DFT results

V5Ru3 (Cmmm); DFT (PBEsol); formation energy -0.31 eV per atom
KNa2P (Fm-3m); RPA@r²SCAN (remark: doubtful: it includes the strain energy of another functional's geometry); formation energy -0.42 eV per atom
Mo2SSeTe2 (R3m); rVV10; formation energy -0.44 eV per atom
Ti2Nb4N3 (Cm); LAK (remark: doubtful: it includes the strain energy of another functional's geometry); formation energy -1.15 eV per atom